DFT results

Calculations on the reaction O-H* + Hf(MeCp)2Me(OMe) → O-Hf(MeCp)2Me* + MeOH (Hf(MeCp)2Me(OMe) = methoxo(methyl)bis(methylcyclopentadienyl)hafnium) at a full inhibitor layer of (dimethylamino)trimethylsilane (bound by SiMe3(NMe2) + H* → SiC3H9* + C2H7N; 2.8 per nm²) on amorphous SiO₂ surface with an OH density of 4.1 nm⁻² (1.45 nm² slab cell, gas phase at 10 Pa) with transition-state theory on ωB97M-V//r2SCAN+rVV10 (remark: not checked against measurements; a higher saddle may lie on the way; a spectator ligand has slipped on or left its metal; one patch of a glass that a learned potential made; the slab has a lower form; with estimated vibrations) yield a log10 of the reverse rate constant in s⁻¹ (250 °C) of 11.8.
Calculations on the reaction N-H* + Hf(OiPr)4 → N-Hf(OiPr)3* + iPrOH (Hf(OiPr)4 = tetraisopropoxohafnium) at a full inhibitor layer of acetic acid (bound by AcOH + NH2* → C2H3O2* + NH3; 4.3 per nm²), less one molecule per cell, on amorphous Si3N4 with 4.3 NH2 and 4.3 NH per nm² (1.16 nm² cell, gas at 10 Pa) with transition-state theory on HSE06-D3(BJ)//r2SCAN+rVV10 (remark: not checked against measurements; its edge-sharing tetrahedra may be unusually reactive; one patch of a glass that a learned potential made; the slab has a lower form; with estimated vibrations) yield a log10 of the reverse rate constant in s⁻¹ (250 °C) of 9.5 and a log10 of the reaction probability per collision (250 °C) of -9.7.
With transition-state theory on optB88-vdW//r2SCAN+rVV10, we obtain for the reaction Ru(dmbd)(CO)3 → Ru(dmbd)(CO)2* + CO* (Ru(dmbd)(CO)3 = tricarbonyl(2,3-dimethylbutadiene)ruthenium) at a full inhibitor layer of trimethoxy(propyl)silane (bound by Si(nPr)(OMe)3 → SiC5H13O2* + CH3O*; 1.7 per nm²) on clean TiN(100) (1.78 nm² slab cell, gas phase at 10 Pa) (remark: not checked against measurements; an unconfirmed saddle; with estimated vibrations) a log10 of the reverse rate constant in s⁻¹ (250 °C) of 6.6.
With transition-state theory on HSE06-D3(BJ)//r2SCAN+rVV10, we obtain for the reaction O-H* + MoCl5 → O-MoCl4* + HCl at a full inhibitor layer of aniline (bound by aniline + OH* → C6H6N* + H2O; 4.2 per nm²), less one molecule per cell, on amorphous HfO₂ surface with an OH density of 6.7 nm⁻² (1.19 nm² slab cell, gas phase at 10 Pa) (remark: not checked against measurements; one patch of a glass that a learned potential made; other bonds change too; with estimated vibrations) a log10 of the reverse rate constant in s⁻¹ (400 °C) of 11.0.
Calculations on the reaction O-H* + HfCl4 → O-HfCl3* + HCl on hydroxylated monoclinic ZrO2(-111), with 4.5 bridging OH per nm² (1.33 nm² cell, gas at 10 Pa) with transition-state theory on rev-vdW-DF2//r2SCAN+rVV10 (remark: this method missed its lab check on sticking probabilities; a higher saddle may lie on the way; an unconfirmed saddle; the saddle covers only part of the step; the saddle may be that of another motion; with estimated vibrations) yield a log10 of the reverse rate constant in s⁻¹ (250 °C) of 10.8 and a log10 of the reaction probability per collision (250 °C) of 0.0.
With transition-state theory on rev-vdW-DF2//r2SCAN+rVV10, we obtain for the reaction HfCp(NMe2)3 → C11H22HfN3* + H* (by C-H scission; HfCp(NMe2)3 = (cyclopentadienyl)tris(dimethylamido)hafnium) at a full inhibitor layer of pyridine (bound by pyridine → C5H4N* + ½ H2; 4.7 per nm²), less one molecule per cell, on clean tungsten (110) surface (1.48 nm² slab cell, gas phase at 10 Pa) (remark: not checked against measurements; a product has no bond to the surface, and might desorb; the inhibitors move aside, over an unknown barrier; with estimated vibrations) a log10 of the reverse rate constant in s⁻¹ (250 °C) of 6.1.
With transition-state theory on r2SCAN+rVV10, we obtain for the reaction Si-H* + Mo(PhEt)2 → Si-Mo(PhEt)(PhEt·H)* (Mo(PhEt)2 = bis(ethylbenzene)molybdenum) on Si(100)-(2×1), with one H on each dimer atom (1.18 nm² cell, gas at 10 Pa) (remark: this method missed its lab check on sticking probabilities; a lower path may exist; crowded by its periodic images; the saddle may be that of another motion) a log10 of the reverse rate constant in s⁻¹ (250 °C) of 8.1.
Calculations on the reaction CH3S* → CH3* + S* at a full inhibitor layer of methanethiol (bound by MeSH → CH3S* + ½ H2; 6.3 per nm²) on clean ruthenium (0001) surface (1.57 nm² of surface per supercell) with transition-state theory on optB88-vdW//r2SCAN+rVV10 (remark: r2SCAN+rVV10 missed its lab check on layers' densities and losses; the products may lie far above their lowest places) yield a log10 of the reverse rate constant in s⁻¹ (250 °C) of 6.4.